Calculated properties

| crystal | symmetry | case | functional | Ni²⁺ ³T_2 absorption band energy [eV] | E(³T_1(F)) of Ni²⁺ [eV] | ligand-field excitation energy to the ³T_1(P) state of nickel(II) [eV] |
|---|---|---|---|---|---|---|
| HfZnO₃ | No. 161 | - | NEVPT2 | 0.981 | 1.67 | 3.27 |
| β-Mg₂P₂O₇ | No. 12 | - | NEVPT2 | 0.806 | 1.41 | 3.08 |
| CaMgO2 | R-3m | - | NEVPT2 | 0.984 | 1.67 | 3.27 |
| Mg(BF4)F | C2/c | ion: Ni2+, site: Mg | NEVPT2 | 0.68 | 1.42 | 3.16 |
| spinel Mg₂GeO₄ | - | - | NEVPT2 | 1.163 | 1.96 | 3.53 |
| MgO | - | - | NEVPT2 | 1.144 | 1.95 | 3.49 |
| Mg₃TeO₆ | No. 146 | - | NEVPT2 | 1.059 | 1.81 | 3.38 |